First-principles data

Crystal  Symmetry  Method  Longitudinal sound speed in the polycrystalline material [km s⁻¹]  Transverse acoustic velocity v$_{T}$ in polycrystalline form [km s⁻¹]  Debye temperature derived from elastic moduli [K]
InAlGaAs$_{2}$Sb  P1, triclinic  r2SCAN  4.650  2.658  294.5